Calculated properties

Q: What does r2SCAN give for a neutral Al monovacancy (site 1 of 2) in In2Al2N3P (space group #156) (calculated in a cell of 32 atoms)?
A: The mean radial displacement of the defect's first coordination shell (positive outward) is 0.251 angstrom and the max. displacement of host atoms is 0.473 angstrom.

Q: What does PBEsol give for a neutral In vacancy in SrPdIn (space group P31m) (27-atom cell)?
A: The mean radial displacement of the defect's first coordination shell (positive outward) is 0.022 angstrom and the max. displacement of host atoms is 0.366 angstrom.

Q: What does r2SCAN give for a neutral Ba monovacancy (next to 2 Ba, 6 Ca and 4 Sr) in Ba3Sr3Ca8 (space group #2) (calculated in a cell of 28 atoms)?
A: The mean radial displacement of the defect's first coordination shell (positive outward) is -0.067 angstrom and the max. displacement of host atoms is 0.365 angstrom.

Task: estimate the r2SCAN result for a neutral S vacancy in NaZnSO4F (space group C2/c) (32-atom cell).
Answer: mean radial displacement of the defect's first coordination shell (positive outward) -0.193 angstrom and max. displacement of host atoms 0.276 angstrom